a single Ta atom adsorbed at a close-packed step of V(110) was studied in PBEsol (remark: the same calculation in r2SCAN+rVV10 missed its lab check on metal adatoms; one such structure, met by chance), where its E_ads relative to the isolated atom, incorporated or surface-restructured configuration equals -8.541 eV.